[HSE06 on r2SCAN+rVV10 geometries] non-polar Pbcn phase of HfO2 with 3.12% of the cations replaced by Te, stress-free, one quasi-random Hf31TeO64 cell (remark: not checked against measurements): energy above the polar orthorhombic phase (Pca2_1) = 2.3 meV per formula unit
[HSE06 on r2SCAN+rVV10 geometries] tetragonal (P42/nmc) Hf0.25Zr0.75O2, stress-free, one quasi-random Zr24Hf8O64 cell (remark: the same calculation in r2SCAN+rVV10 missed its lab check): energy above the polar orthorhombic phase (Pca2_1) = 42.8 meV per formula unit